Computed values

| Formula | Symmetry | Theory | Result |
|---|---|---|---|
| Ta₂Nb₃Fe | Cm | DFT (r2SCAN) | average distance between Ta and its 8 nearest neighbours 2.804 Å; average distance between Nb and its 8 nearest neighbours 2.821 Å |
| TaNb₅Se₂₄I₂ | Cccm | DFT-PBEsol | average distance between Ta and its 8 nearest neighbours 2.644 Å |
| TaNb₅W | Cm | DFT (r2SCAN) | average distance between Ta and its 8 nearest neighbours 2.859 Å; average distance between Nb and its 8 nearest neighbours 2.845 Å |
| Ta4NbGe | Amm2 | DFT (r2SCAN) | average distance between Ta and its 8 nearest neighbours 2.839 Å |
| Nb6TaMo | Cmcm | DFT (r2SCAN) | average distance between Ta and its 8 nearest neighbours 2.855 Å |
| Ta₃V₂Si | Cmmm | DFT (r2SCAN) | average distance between Ta and its 8 nearest neighbours 2.733 Å |
| Ta₃Nb₂Mo | Cmmm | DFT (r2SCAN) | average distance between Ta and its 8 nearest neighbours 2.854 Å |